crystal & symmetry & method & Drude plasma energy ħΩ_p [eV] & Fermi-surface rms average of v$_{F}$ [×10⁵ m/s] & interconnect figure of merit ρλ [×10⁻¹⁶ Ω m²] & ω$_{p}$,min [eV] & maximum Drude plasma frequency [eV] & resistivity scaling figure of merit ρλ for the best axis [×10⁻¹⁶ Ω m²] \\
\hline
hexagonal B8 Sc1 V3 & No. 191 & r2SCAN meta-GGA & 4.29 & 4.55 & 12.7 & 3.50 & 4.64 & 10.5 \\